First-principles data

Compound; Space group; Case; Functional; Remark; Electron affinity [eV]; measured
In2SeS; Pm; sheet, 1 layer; PBE+D3; -; 4.5; -
marcasite-type OsP2; Pnnm; (010) surface, 8.8 Å film; AM05; -; 5.0; -
C2GeSn; -; neutral C vacancy defect (next to 2 Ge and 1 Sn) in a sheet, 32-atom cell; PBE; -; 3.9; -
α-CsCl; Pm-3m; (110) surface, 14.1 Å film; SCAN; -; 0.5; -
trigonal C2K2Pt(11-20); P-3m1, no. 164; 5.1 Å film; HSE06@PBE; -; 0.6; -
orthorhombic Al5As2P3(100); Imm2, no. 44; 3.9 Å film; HSEsol; -; 3.6; -
HfSnO4; C2/m; (100) surface, 5.3 Å film; r2SCAN; -; 4.0; -
Na2PtC2; P-3m1; (11-20) surface, 9.1 Å film; HSE06@PBE; -; 3.2; -
trigonal GaInNSb(11-20); P3m1, no. 156; 3.9 Å film; PBEsol; -; 3.6; -
rutile GeO2(100); P4_2/mnm, no. 136; 11.1 Å film; PBE; -; 6.2; -
trigonal BrCrLiP(11-20); P3m1, no. 156; 5.3 Å film; PBEsol; -; 4.4; -
antifluorite Li2O(111); -; 13.2 Å film; HSE06@PBE; -; 0.9; -
tetragonal CuRbTe(100); P4/nmm, no. 129; 9.4 Å film; PBEsol; -; 2.3; -
cubic H6LiNaSi(110); F-43m, no. 216; 10.0 Å film; PBE+D3(BJ); -; 2.9; -
2H-GaS; -; nanosheet, 4 layers; LDA; -; 4.3; -
trigonal SSeZn2(11-20); P3m1, no. 156; 5.8 Å film; HSE06@PBE; -; 3.2; -
WSeTe; P63mc; sheet, 4 layers; r2SCAN+D3(BJ); doubtful; 5.5; -
monoclinic AlAs4Ga4P(010); Cm, no. 8; 6.0 Å film; HSE06@PBE; -; 4.7; -
SrCl2; Pnnm; (100) surface, 13.2 Å film; HSE06@PBE; -; 2.1; -
Bi4Sb2Te9; -; nanosheet; HSE06; -; 4.4; -
monoclinic AlAs2Ga3P2(010); Cm, no. 8; 4.0 Å film; MS2; -; 3.7; -
Bi3SbSe6; -; neutral Se vacancy defect (site 3 of 6) in a sheet, 20-atom cell; PBE; -; 4.7; -
orthorhombic Ge5Si(100); Imm2, no. 44; 8.0 Å film, hydrogen-capped; LAK; -; 3.0; -
rutile (O2Ti); -; (100) facet, 9.2 Å film; PBEsol; -; 5.3; O2Ti (rutile, P42/mnm): electron affinity 3.9 eV (approximate)